DFT results

| formula | case | theory | remark | result |
|---|---|---|---|---|
| Si40O40N18C10H14 model of amorphous SiOCN with 11 at.% hydrogen | reaction Si-O + CH3OH → Si-OCH3 + H-O of one molecule with one Si-O bond, at one 1.64 Å bond picked as typical, with the attacked Si bonded to 2 O and 2 C, and the leaving O to 2 Si at an angle of 120° to the bond | PBE0-D3(BJ) on r2SCAN+rVV10 geometries | the glass is a bond-switching model | calculated gamma-point energy gap of the simulation cell before exposure to the molecule 6.04 eV; calculated Eg (supercell, Γ, pre-reaction complex) 6.03 eV |
| glassy La2Hf2O7 | reaction La-O + HF → La-F + H-O of one molecule with one La-O bond, at one 2.43 Å bond picked for a low transition state, with the attacked La bonded to 5 O, and the leaving O to 1 Hf and 2 La at angles of 118° and 129° to the bond | PBE0-D3(BJ) on r2SCAN+rVV10 geometries | a learned potential made the glass | calculated gamma-point energy gap of the simulation cell before exposure to the molecule 6.05 eV |
| phosphosilicate glass (P/Si molar ratio 0.125, simulated as Si32P4O74) | reaction P-O + H2S → P-SH + H-O of one molecule with one P-O bond, at one 1.58 Å bond picked as typical, with the attacked P bonded to 4 O, and the leaving O to 2 P at an angle of 132° to the bond | PBE0-D3(BJ) on r2SCAN+rVV10 geometries | the glass is a bond-switching model | calculated gamma-point energy gap of the simulation cell before exposure to the molecule 7.79 eV; calculated Eg (supercell, Γ, pre-reaction complex) 5.89 eV; calculated supercell band gap at Γ in the product state 7.00 eV |
| glassy WO3 | reaction W-O + HBr → W-Br + H-O of one molecule with one W-O bond, at one 1.7 Å bond picked for a low transition state, with the attacked W bonded to 5 O, and the leaving O to 1 W | PBE0-D3(BJ) on r2SCAN+rVV10 geometries | a learned potential made the glass; its cells are open ones, with large voids | calculated gamma-point energy gap of the simulation cell before exposure to the molecule 4.42 eV; calculated Eg (supercell, Γ, pre-reaction complex) 4.40 eV |
| amorphous InGaZnO4 | reaction In-O + H2 → In-H + H-O of one molecule with one In-O bond, at one 2.09 Å bond picked for a low transition state, with the attacked In bonded to 5 O, and the leaving O to 1 Zn and 2 In at angles of 93° and 132° to the bond | PBE0-D3(BJ) on r2SCAN+rVV10 geometries | a learned potential made the glass; reducing the cations instead may be far more favourable | calculated band gap Eg at Γ for the transition structure 3.25 eV; calculated supercell band gap at Γ in the product state 3.07 eV |
| glassy MgSiO3 | reaction Si-O + H2 → Si-H + H-O of one molecule with one Si-O bond, at one 1.63 Å bond picked as typical, with the attacked Si bonded to 4 O, and the leaving O to 1 Si and 2 Mg at angles of 117° and 125° to the bond | PBE0-D3(BJ) on r2SCAN+rVV10 geometries | a learned potential made the glass | calculated gamma-point energy gap of the simulation cell before exposure to the molecule 6.43 eV; calculated Eg (supercell, Γ, pre-reaction complex) 6.46 eV; calculated supercell band gap at Γ in the product state 6.57 eV |
| amorphous Ta2O5 | reaction Ta-O + H2S → Ta-SH + H-O of one molecule with one Ta-O bond, at one 1.94 Å bond picked for a low product, with the attacked Ta bonded to 6 O, and the leaving O to 2 Ta at an angle of 133° to the bond | PBE0-D3(BJ) on r2SCAN+rVV10 geometries | a learned potential made the glass; the attacked bond doesn't fully break | calculated supercell band gap at Γ in the product state 4.30 eV |
| borosilicate glass with a 4:15 molar ratio of boron to silicon (model composition Si30B8O72) | reaction B-O + HCl → B-Cl + H-O of one molecule with one B-O bond, at one 1.36 Å bond picked as typical, with the attacked B bonded to 3 O, and the leaving O to 1 B and 1 Si at an angle of 149° to the bond | PBE0-D3(BJ) on r2SCAN+rVV10 geometries | the glass is a bond-switching model; the attacked bond doesn't fully break | calculated band gap Eg at Γ for the transition structure 7.18 eV; calculated supercell band gap at Γ in the product state 7.34 eV |
| amorphous Si40C44H60 (SiC:H, [H] = 42 at.%) | reaction Si-CH3 + H2S → Si-SH + CH4 of one molecule with one Si-CH3 bond, at one 1.86 Å bond picked as typical, with the attacked Si bonded to 4 C, and the leaving C to 3 H and 1 Si at angles of 107°, 113° and 114° to the bond | PBE0-D3(BJ) on r2SCAN+rVV10 geometries | the glass is a bond-switching model | calculated gamma-point energy gap of the simulation cell before exposure to the molecule 4.35 eV; calculated Eg (supercell, Γ, pre-reaction complex) 4.36 eV; calculated supercell band gap at Γ in the product state 4.38 eV |
| glassy Zn2SiO4 | reaction Si-O + H2 → Si-H + H-O of one molecule with one Si-O bond, at one 1.61 Å bond picked as typical, with the attacked Si bonded to 4 O, and the leaving O to 1 Si and 2 Zn at angles of 118° and 148° to the bond | PBE0-D3(BJ) on r2SCAN+rVV10 geometries | a learned potential made the glass; reducing the cations instead may be far more favourable; the attacked bond doesn't fully break | calculated supercell band gap at Γ in the product state 4.94 eV |
| amorphous Hf2Si2O5N2 | reaction Si-N + HBr → Si-Br + H-N of one molecule with one Si-N bond, at one 1.75 Å bond picked for a low transition state and as typical, with the attacked Si bonded to 2 O and 2 N, and the leaving N to 3 Si at angles of 110° and 120° to the bond | r2SCAN+rVV10 | a learned potential made the glass; the attacked bond doesn't fully break; a higher saddle may lie on the way | calculated band gap Eg at Γ for the transition structure 3.04 eV |
| glassy GeSe2 | reaction Se-Se + CH3OH → Se-OCH3 + H-Se of one molecule with one Se-Se bond, at one 2.35 Å bond picked as typical, with the attacked Se bonded to 1 Se and 1 Ge, and the leaving Se to 1 Se and 1 Ge at an angle of 97° to the bond | PBE0-D3(BJ) on r2SCAN+rVV10 geometries | a learned potential made the glass | calculated gamma-point energy gap of the simulation cell before exposure to the molecule 2.03 eV; calculated Eg (supercell, Γ, pre-reaction complex) 2.04 eV; calculated band gap Eg at Γ for the transition structure 2.07 eV; calculated supercell band gap at Γ in the product state 2.03 eV |
| borophosphosilicate glass (BPSG) with 3 B and 2 P atoms per 14 Si atoms (Si28B6P4O75 cell) | reaction P-O + HCl → P-Cl + H-O of one molecule with one P-O bond, at one 1.56 Å bond picked as typical, with the attacked P bonded to 4 O, and the leaving O to 1 P and 1 Si at an angle of 147° to the bond | PBE0-D3(BJ) on r2SCAN+rVV10 geometries | the glass is a bond-switching model | calculated gamma-point energy gap of the simulation cell before exposure to the molecule 7.63 eV; calculated Eg (supercell, Γ, pre-reaction complex) 7.57 eV; calculated band gap Eg at Γ for the transition structure 5.99 eV; calculated supercell band gap at Γ in the product state 7.67 eV |
| amorphous GeS2 | reaction S-S + HCl → S-Cl + H-S of one molecule with one S-S bond, at one 2.05 Å bond picked for a low transition state, with the attacked S bonded to 1 S and 1 Ge, and the leaving S to 1 S and 1 Ge at an angle of 100° to the bond | PBE0-D3(BJ) on r2SCAN+rVV10 geometries | a learned potential made the glass | calculated gamma-point energy gap of the simulation cell before exposure to the molecule 3.29 eV; calculated Eg (supercell, Γ, pre-reaction complex) 3.28 eV |